Computed values

thermal ALD of Ni onto the Ni(111) surface, NiCp2 pulse, then O2 pulse, then CH3OH pulse, doses: 10 Pa for 2 s then 100 Pa for 10 s then 100 Pa for 10 s, with 5 s purges by a mean-field microkinetic model on r²SCAN+rVV10//rev-vdW-DF2 (worse than guessing on published processes) (remark: this model missed its lab check; the model has no sink for the precursor's carbon, so any that stays limits growth; saturation is unsure, as dense layers rebuild the surface) → minimum temperature of the ALD window, scanned from 50 to 400 °C 275 °C